Computed values

transition state for conversion of SiHF(CH3)2 and HF into SiHF2CH3 and CH4 by homogeneous vapor-phase protonolysis, along the singlet reaction coordinate; ωB97X-D3(BJ); breaking silicon–carbon bond distance 2.10 Å; Si–C Mayer BO (bond being broken) 0.68; breaking hydrogen–fluorine bond distance 1.23 Å; H–F Mayer BO (bond being broken) 0.35; Si···F separation in the nascent bond 1.97 Å; forming-bond Si-F Mayer BO 0.50
the transition state of the gas-phase reaction CoCp2 + SiF(OSiH3)3 → CoCpF + Si(OSiH3)3(cyclo[CHCHCHCHCH]), quartet path; second reactant: a molecular model of a fluoride; surface modeled: silica; ωB97X-D3(BJ); Si···C separation in the nascent bond 1.99 Å; forming-bond Si-C Mayer BO 0.81
an intermediate of the gas-phase ligand exchange Mo(CH2CHCH2)Cp(CO)2 + SiH3N(CH3)2 → Mo(N(CH3)2)Cp(CO)2 + SiH3CH2CHCH2, singlet, with both the old and the new bonds, off the path; ωB97X-D3(BJ); distance between the Si and C atoms that become bonded in the reaction 1.91 Å; MBO(Si–C) for the bond formed during the reaction 0.99